Simulation summary

| Formula | Symmetry | Theory | Magnetization M [μB per atom] |
|---|---|---|---|
| SnGe2O6 | C2 | r2SCAN | 0.0 |